When the (Va_Zn + Va_O) complex in wurtzite zinc monoxide (P63mc) (charge +1, spin 1/2, about C1 symmetry, nucleus: O with 3 Zn at 1.89 to 1.90 Å, 3.5 Å from the atom with the most spin) is calculated with DFT-HSE06, the ¹⁷O principal hyperfine coupling constant (smallest in magnitude) is -0.01 MHz, the ¹⁷O A-tensor eigenvalue of intermediate magnitude is -0.02 MHz, the ¹⁷O principal hyperfine coupling constant (largest in magnitude) is -10.4 MHz and the core correction A_1c to the ¹⁷O Fermi-contact hyperfine coupling is 2.89 MHz. We ran DFT-HSE06 on the (C_O + As_Si) complex in alpha-quartz silicon(IV) oxide (P3221) (charge 0, spin 1/2, about C1 symmetry, nucleus: O with 1 C at 1.35 Å and 1 Si at 1.64 Å, 1.35 Å from the atom with the most spin) and found that its ¹⁷O principal hyperfine coupling constant (smallest in magnitude) is -6.20 MHz, its ¹⁷O A-tensor eigenvalue of intermediate magnitude is -7.11 MHz, its ¹⁷O principal hyperfine coupling constant (largest in magnitude) is -66.5 MHz and its core correction A_1c to the ¹⁷O Fermi-contact hyperfine coupling is 14.9 MHz. We ran DFT-HSE06 on the (Va_O + Va_O) complex in monoclinic zirconium(IV) oxide (charge +1, spin 1/2, on the O site with 4 Zr at a mean 2.21 Å and the O site with 3 Zr at a mean 2.09 Å, about C1 symmetry, nucleus: O with 4 Zr at 2.14 to 2.30 Å, 6.09 Å from the atom with the most spin) and found that its ¹⁷O principal hyperfine coupling constant (smallest in magnitude) is -11.0 MHz, its ¹⁷O A-tensor eigenvalue of intermediate magnitude is -11.0 MHz, its ¹⁷O principal hyperfine coupling constant (largest in magnitude) is -15.0 MHz and its core correction A_1c to the ¹⁷O Fermi-contact hyperfine coupling is 0.82 MHz. When the S_O defect in InGaZnO4 (indium gallium zinc oxide) (P2/m) (Ga and Zn ordered in rows, charge +1, spin 1/2, on the O site with 2 Ga and 2 Zn at a mean 2.03 Å, about Cs symmetry, nucleus: O with 1 Ga at 1.87 Å and 2 Zn at 1.99 to 2.00 Å, 2.78 Å from the atom with the most spin, mean of 2 alike) is calculated with DFT-HSE06 (remark: this charge is never the stable one), the ¹⁷O principal hyperfine coupling constant (smallest in magnitude) is -13.5 MHz, the ¹⁷O A-tensor eigenvalue of intermediate magnitude is -13.7 MHz, the ¹⁷O principal hyperfine coupling constant (largest in magnitude) is -60.7 MHz and the core correction A_1c to the ¹⁷O Fermi-contact hyperfine coupling is 13.1 MHz. When the (H_i + Si_Al) complex in alpha-aluminum(III) oxide (R-3c) (charge -1, spin 1/2, about C3 symmetry, nucleus: O with 1 Si at 1.80 Å and 3 Al at 1.87 to 1.96 Å, 1.8 Å from the atom with the most spin, mean of 3 alike) is calculated with DFT-HSE06, the ¹⁷O principal hyperfine coupling constant (smallest in magnitude) is -88.0 MHz, the ¹⁷O A-tensor eigenvalue of intermediate magnitude is -88.8 MHz, the ¹⁷O principal hyperfine coupling constant (largest in magnitude) is -121 MHz and the core correction A_1c to the ¹⁷O Fermi-contact hyperfine coupling is 7.02 MHz. We ran DFT-HSE06 on the C_O defect in ferroelectric orthorhombic hafnium(IV) oxide (charge -1, spin 1/2, on the O site with 4 Hf at a mean 2.18 Å, about C1 symmetry, nucleus: O with 3 Hf at 2.02 to 2.16 Å, 2.84 Å from the atom with the most spin) (remark: the electron may be partly the host's own) and found that its ¹⁷O principal hyperfine coupling constant (smallest in magnitude) is -3.67 MHz, its ¹⁷O A-tensor eigenvalue of intermediate magnitude is -3.79 MHz, its ¹⁷O principal hyperfine coupling constant (largest in magnitude) is -11.2 MHz and its core correction A_1c to the ¹⁷O Fermi-contact hyperfine coupling is 1.81 MHz. We ran DFT-HSE06 on the Va_Hf defect in HfSiO4 (hafnium(IV) silicate) (I41/amd) (charge +1, spin 1/2, about C1 symmetry, nucleus: O with 1 Si at 1.70 Å and 1 Hf at 2.34 Å, with the most spin) (remark: the state is in doubt) and found that its ¹⁷O principal hyperfine coupling constant (smallest in magnitude) is 86.0 MHz, its ¹⁷O A-tensor eigenvalue of intermediate magnitude is 89.4 MHz, its ¹⁷O principal hyperfine coupling constant (largest in magnitude) is -303 MHz and its core correction A_1c to the ¹⁷O Fermi-contact hyperfine coupling is 110 MHz. We ran DFT-HSE06 on the Fe_Hf defect in ordered Hf0.5Zr0.5O2 (Pc) (polar orthorhombic phase, Hf and Zr in alternate (001) planes, charge 0, spin 3, about C1 symmetry, nucleus: O with 1 Fe at 2.08 Å, 2 Zr at 2.11 to 2.24 Å and 1 Hf at 2.23 Å, 2.08 Å from the atom with the most spin) (remark: a lower, rearranged state exists) and found that its ¹⁷O principal hyperfine coupling constant (smallest in magnitude) is -5.46 MHz, its ¹⁷O A-tensor eigenvalue of intermediate magnitude is -6.09 MHz, its ¹⁷O principal hyperfine coupling constant (largest in magnitude) is -13.2 MHz and its core correction A_1c to the ¹⁷O Fermi-contact hyperfine coupling is 2.22 MHz. We ran DFT-HSE06 on the Va_Ti defect in rutile titanium(IV) oxide (charge 0, spin 1, about C1 symmetry, nucleus: O with 3 Ti at 1.93 to 2.05 Å, 2.65 Å from the atom with the most spin) (remark: the state is in doubt) and found that its ¹⁷O principal hyperfine coupling constant (smallest in magnitude) is -0.43 MHz, its ¹⁷O A-tensor eigenvalue of intermediate magnitude is -0.52 MHz, its ¹⁷O principal hyperfine coupling constant (largest in magnitude) is -6.21 MHz and its core correction A_1c to the ¹⁷O Fermi-contact hyperfine coupling is 1.37 MHz. We ran DFT-HSE06 on Ge on In's site next to N on O's site in bixbyite In2O3 (Ia-3) (charge +1, spin 1/2, on the In site with 6 O at a mean 2.18 Å, about C1 symmetry, nucleus: O with 4 In at 2.14 to 2.23 Å, 2.85 Å from the atom with the most spin) (remark: this charge is never the stable one) and found that its ¹⁷O principal hyperfine coupling constant (smallest in magnitude) is -3.38 MHz, its ¹⁷O A-tensor eigenvalue of intermediate magnitude is -3.73 MHz, its ¹⁷O principal hyperfine coupling constant (largest in magnitude) is -23.7 MHz and its core correction A_1c to the ¹⁷O Fermi-contact hyperfine coupling is 5.47 MHz. We ran DFT-HSE06 on the Zn_Ga defect in monoclinic gallium sesquioxide (charge +1, spin 1, on the Ga site with 4 O at a mean 1.84 Å, about Cs symmetry, nucleus: O with 3 Ga at 1.87 to 2.03 Å, 2.37 Å from the atom with the most spin, mean of 2 alike) and found that its ¹⁷O principal hyperfine coupling constant (smallest in magnitude) is -7.29 MHz, its ¹⁷O A-tensor eigenvalue of intermediate magnitude is -7.41 MHz, its ¹⁷O principal hyperfine coupling constant (largest in magnitude) is -67.1 MHz and its core correction A_1c to the ¹⁷O Fermi-contact hyperfine coupling is 17.0 MHz.